Computed values

[r2SCAN+U] trigonal BiCr(PO4)2 in #164: effective mass of holes in the a–b plane = 4.2 m_e
[r2SCAN meta-GGA] monoclinic Sr3Ac2UN6 in #12: b-axis hole effective mass = 1.1 m_e, hole effective mass at 8 degrees from the crystallographic a direction = 1.8 m_e, hole effective mass at 8° from the normal to the ab plane = 3.4 m_e